dielectric-dependent PBE0 gives amorphous Ga0.6Sc0.4O1.5 on GaN (remark: a learned potential made the glass) a calculated Eg of the dielectric of 5.351 eV.
dielectric-dependent PBE0 predicts that a Zr0.6Hf0.4O2 gate dielectric on Ge (remark: a learned potential made the glass; this method failed its lab check) has a calculated Eg of the dielectric of 5.633 eV.
dielectric-dependent PBE0 gives an Al0.8Er0.2O1.09N0.27 gate dielectric on Si3Ge (remark: a learned potential made the glass; this method failed its lab check; 4f levels left out) a calculated Eg of the dielectric of 5.680 eV.
dielectric-dependent PBE0 gives a Ta0.6Ge0.4O2.3 gate dielectric on 4H-SiC (remark: a learned potential made the glass) a calculated Eg of the dielectric of 6.258 eV.
dielectric-dependent PBE0 predicts that a Ti0.7Be0.3O1.7 gate dielectric on Si (remark: a learned potential made the glass; this method failed its lab check) has a calculated Eg of the dielectric of 4.787 eV.
dielectric-dependent PBE0 predicts that a Ga0.6Si0.4O1.7 gate dielectric on GaN (remark: a learned potential made the glass) has a calculated Eg of the dielectric of 6.386 eV.
dielectric-dependent PBE0 predicts that a Hf0.7Ta0.3O2.15 gate dielectric on Si3Ge (remark: a learned potential made the glass; this method failed its lab check) has a calculated Eg of the dielectric of 5.759 eV.
dielectric-dependent PBE0 predicts that amorphous Ba0.8Al0.2O1.1 on 4H-SiC (remark: a learned potential made the glass) has a calculated Eg of the dielectric of 4.475 eV.
dielectric-dependent PBE0 gives an Al0.8Hf0.2O1.16N0.29 gate dielectric on GaN (remark: a learned potential made the glass) a calculated Eg of the dielectric of 5.815 eV.
dielectric-dependent PBE0 predicts that a Hf0.8Dy0.2O1.9 gate dielectric on 4H-SiC (remark: a learned potential made the glass; 4f levels left out) has a calculated Eg of the dielectric of 6.203 eV.
dielectric-dependent PBE0 gives a Si0.8Ta0.2O2.1 gate dielectric on GaSb (remark: a learned potential made the glass; this method failed its lab check) a calculated Eg of the dielectric of 8.245 eV.
dielectric-dependent PBE0 predicts that a BeO0.61N0.26 gate dielectric on InSb (remark: a learned potential made the glass; this method failed its lab check) has a calculated Eg of the dielectric of 6.585 eV.
dielectric-dependent PBE0 gives a Be0.6Sr0.4O gate dielectric on ML MoTe2 (remark: a learned potential made the glass; this method failed its lab check) a calculated Eg of the dielectric of 6.203 eV.
dielectric-dependent PBE0 gives a Hf0.6Al0.4O1.8 gate dielectric on Ge (remark: a learned potential made the glass; this method failed its lab check) a calculated Eg of the dielectric of 6.582 eV.